DFT results

We ran PET-OMAD-S (machine-learned potential) on Pd3AuSn2Sb6 (space group R-3, No. 148) and found that its volume is 23.1 A^3/atom.
We ran DD-r²SCANH on a neutral missing tellurium atom (site 6 of 6) in MgCd4HgTe6 (space group Cm, No. 8) (36-atom supercell) and found that its calculated largest eigenvalue gap in the neighborhood of the Fermi level is 1.938 eV and its calculated energy separation between the highest filled and lowest empty states is 1.938 eV.